First-principles data

LiTlMn4O10 (space group Pm) by PBE+U → theoretical gap between filled and empty bands at the mesh's k-points, which can be wider than the band gap (0 if under 0.1 eV) 0.18 eV